Calculations on cubic SnSi₃C₄ (P4̄3m) with DFT-PBE yield a hole mass (harmonic mean over directions) of 0.598 m_e, a shear modulus (Hill average) of 145.9 GPa, a Young's modulus (Hill average) of 347.2 GPa, a highest zone-centre vibration of the computed cell of 772.4 cm⁻¹, an energy of mixing from SiC and SnC in the F-43m structure of 92.87 meV/atom and a Poisson's ratio (Hill average) of 0.190.
With PBE+D3(BJ), we obtain for monoclinic ZnPS₃ (C2/m) a hole mass (harmonic mean over directions) of 0.628 m_e.
With PBE+D3(BJ), we obtain for triclinic Sb₃As₅O₁₂ (P1) a hole mass (harmonic mean over directions) of 2.853 m_e and an energy of mixing from As2O3 and Sb2O3 in the P21/c structure of 5.307 meV/atom.
Calculations on a freestanding sheet of monoclinic Hf₂SnS₆ (C2/m) (1-layer) with optB88-vdW yield a hole mass (harmonic mean over directions) of 0.429 m_e.
With DFT-PBEsol, we obtain for monoclinic MoWO₄Cl₄ (Pm) (remark: doubtful) a hole mass (harmonic mean over directions) of 1.827 m_e.
Calculations on monoclinic Y₃InO₆ (Pc) with DFT (r2SCAN) (remark: doubtful) yield a hole mass (harmonic mean over directions) of 2.472 m_e.
With DFT-PBEsol, we obtain for orthorhombic SrMgHfTiO₆ (Pmm2) (remark: doubtful) a hole mass (harmonic mean over directions) of 1.701 m_e.
Calculations on orthorhombic Mg₄AsBrCl₄ (Amm2) with DFT (r2SCAN) (remark: doubtful) yield a hole mass (harmonic mean over directions) of 5.517 m_e.
Calculations on cubic Y₄P₂Se₃ (P4̄3m) with DFT-PBE yield a hole mass (harmonic mean over directions) of 0.215 m_e, a shear modulus (Hill average) of 6.56 GPa, a Young's modulus (Hill average) of 18.70 GPa, an elastic constant C11 of 63.21 GPa, an elastic constant C12 of 30.09 GPa and an elastic constant C44 of 3.13 GPa.
Calculations on a freestanding sheet of monoclinic Sb₆STe₈ (C2/m) (2 monolayers) with DFT (LDA) (remark: doubtful) yield a hole mass (harmonic mean over directions) of 0.293 m_e.
With DFT-PBE, we obtain for orthorhombic Rb₂HfI₃Cl₃ (Fmm2) (remark: doubtful) a hole mass (harmonic mean over directions) of 0.790 m_e.
Calculations on a freestanding sheet of monoclinic AlSe (C2/m) (4 monolayers) with r²SCAN+D4 yield a hole mass (harmonic mean over directions) of 0.812 m_e.